According to HSE06, lithium yttrium vanadium sulfide (Li3Y3VS8) [R-3m] has a theoretical band gap Eg of 1.6 eV.

According to r2SCAN, barium copper phosphide (BaCu2P4) [Fddd] has a real part ε1 of the complex permittivity for 633 nm light of 16 and an imaginary part of the relative permittivity at 633 nm of 9.7.

At the r²SCAN+rVV10 level, TeSe [P1] shows a single-crystal elastic constant C11 of 28.9 GPa, a single-crystal elastic constant C12 of 10.0 GPa, a single-crystal elastic constant C13 of 21.7 GPa, a single-crystal elastic constant C22 of 26.6 GPa, a single-crystal elastic constant C23 of 24.4 GPa and a single-crystal elastic constant C33 of 76.8 GPa.

At the r2SCAN level, yttrium platinum silicide (YPt2Si) [Cmcm] shows a mean atomic volume of 17 Å³/atom.

At the r2SCAN level, Os-189 Moessbauer spectrometry of calcium osmium oxide (CaOs2O6) [P-31m] shows an Os Mössbauer isomer shift with respect to the ¹⁸⁹Ir source of -0.07 mm/s.

According to r²SCAN+rVV10, (NH4)2Cu2P6O18·8H2O [P-1] has an effective mass of electrons at an angle of 3° to the crystallographic a axis of 37 mₑ.

According to r2SCAN, Yb2Pd2Cd intermetallic [P4/mbm] has a spectral position of the reflectivity minimum of 390 nm and a reflectivity at the bottom of the spectral dip of 42 %.

At the r2SCAN level, La2Ag6Zn intermetallic [P-3m1] shows a product of resistivity and electron mean free path along the least favourable axis of 15.3 ×10⁻¹⁶ Ω m².